First-principles data

We ran HSEsol on a sheet of MoSSe (remark: doubtful) and found that its electron affinity (EA) is 4.42 eV.